Simulation summary

When YCuAl<sub>2</sub> [Cmcm, #63] is calculated with DFT (r2SCAN), the formation energy is -0.49 eV atom⁻¹.
When KPdPuS<sub>3</sub> [Cmcm, #63] is calculated with DFT (r2SCAN), the formation energy is -1.41 eV atom⁻¹.
We ran DFT (r2SCAN) on Mg<sub>3</sub>Pt<sub>4</sub>Cu [P4/mmm, #123] and found that its formation energy is -0.74 eV atom⁻¹.
We ran DFT (r2SCAN) on La4Ag2N [I4/mmm] and found that its formation energy is -0.56 eV atom⁻¹.
When MgPd<sub>4</sub>Ag [Cmmm, #65] is calculated with DFT (r2SCAN), the formation energy is -0.31 eV atom⁻¹.
We ran DFT (r2SCAN) on Ti<sub>3</sub>PdO [Pm-3m, #221] and found that its formation energy is -1.39 eV atom⁻¹.
When LiBaPuBr6 [P-31c] is calculated with r2SCAN+U, the formation energy is -2.08 eV atom⁻¹.
We ran r2SCAN+rVV10 on K<sub>2</sub>NpI<sub>4</sub>Cl<sub>2</sub> [C2/m, #12] and found that its formation energy is -1.69 eV atom⁻¹.
When Na<sub>2</sub>MnHfS<sub>4</sub> [P2/m, #10] is calculated with DFT (r2SCAN), the formation energy is -1.54 eV atom⁻¹.
We ran DFT (r2SCAN) on BaRhSn [P4/nmm, #129] and found that its formation energy is -0.64 eV atom⁻¹.
We ran DFT (r2SCAN) on Mg<sub>2</sub>MnPd<sub>4</sub>Sb [R-3m, #166] and found that its formation energy is -0.60 eV atom⁻¹.
We ran DFT (r2SCAN) on Ni<sub>6</sub>PdPt<sub>3</sub> [P2<sub>1</sub>/m, #11] and found that its formation energy is -0.05 eV atom⁻¹.